First-principles data

[WC] α-WB in I41/amd, +3% uniaxial deformation along [100]: calculated energy band gap = 0.00 eV [expt.: unstrained WB (I41/amd): band gap = 0 eV (a metal, no gap)]
[HSE06] AgP3O8 in C2/m: calculated energy band gap = 5.10 eV
[PBEsol] MgB2O4 in I4/m: calculated energy band gap = 4.91 eV
[r2SCAN] CaV2O6 in C2/m: calculated energy band gap = 3.14 eV
[HSE06] Ba3Bi2P4 in C2/c: calculated energy band gap = 0.87 eV
[HSE06] Ba3SrZn3F14 in P31m: calculated energy band gap = 7.40 eV
[LDA] Sn3HfS3Se5 in P3m1: calculated energy band gap = 0.45 eV
[HSE06] HfZr4Se5Te5 in P3m1, +1.5% uniaxial deformation along [1-100]: calculated energy band gap = 0.00 eV
[DD-r2SCANH] CSe2 in Cmce, at 3 GPa: calculated energy band gap = 2.24 eV
[MGGAC] MoCr4Al in F-43m: calculated energy band gap = 0.00 eV
[PBE0] Sn2Si5C in I-4, (001) plane strained biaxially by +3.6%, remaining dimensions unchanged: calculated energy band gap = 1.26 eV
[GW (G0W0@r2SCAN)] Ba2Bi2O7 in C2/m, -3.6% isotropic strain within the (010) plane: calculated energy band gap = 2.95 eV
[PBEsol] Al4PAs3 in Amm2, in the unit cell of Ga4PAs3: calculated energy band gap = 1.15 eV
[HSE06+D3(BJ)] C14H12O8S4 in P-1, -0.5% uniaxial strain along [001]: calculated energy band gap = 1.61 eV
[HSE06] CaMg2CdSe4 in Fmmm: calculated energy band gap = 2.00 eV
[GW (G0W0@PBEsol)] RuIr2Ge in Fm-3m: calculated energy band gap = 0.00 eV